Calculated properties

1. the third transition state in the aqueous cleavage of the In-P bond of InCl2(H2O)-PH2 (a cluster model of InP) by H3PO4, 3 further explicit waters, etchant at 1 mol/L, a path on which the metal first binds the new group; at this point: In-P breaks: ωB97M-V/SMD//B3LYP-D4 In–P(leaving group) Wiberg bond index 0.09, charge of the central In in Knizia's intrinsic atomic orbital scheme 1.31 e, IAO-derived partial atomic charge on the P being displaced 0.07 e
2. first transition state (TS1) in the aqueous reaction of H2O with In(OH)2(H2O)-PH2 (InP model cluster, In-P bond cleavage), 1 further explicit water, in pure water, hydrolysis; at this point: 3 H transfers: ωB97M-V/SMD//B3LYP-D4 In–P(leaving group) Wiberg bond index 0.69, charge of the central In in Knizia's intrinsic atomic orbital scheme 1.44 e, IAO-derived partial atomic charge on the P being displaced -0.08 e
3. 1st TS of In-P scission in InP wet etching (etchant HBr, water solvent, cluster model InCl2(H2O)-PH2), 3 further explicit waters, etchant at 1 mol/L, its parts already together, a path on which the metal first binds the new group; at this point: In-Br forms: ωB97M-V/SMD//B3LYP-D4 In–P(leaving group) Wiberg bond index 0.93, charge of the central In in Knizia's intrinsic atomic orbital scheme 1.01 e, IAO-derived partial atomic charge on the P being displaced -0.22 e, Wiberg index of the developing In···Br bond 0.23
4. InP model cluster In(OH)2(H2O)-PH2 at the second intermediate of its indium–phosphorus bond cleavage by HF in aqueous medium, no further explicit waters, etchant at 1 mol/L, a path on which the metal first binds the new group; at this point: with the bond whole and a new group other than water on the metal: ωB97M-V/SMD//B3LYP-D4 In–P(leaving group) Wiberg bond index 0.47, charge of the central In in Knizia's intrinsic atomic orbital scheme 1.53 e, IAO-derived partial atomic charge on the P being displaced 0.21 e, Wiberg bond index of the newly formed In–F bond 0.42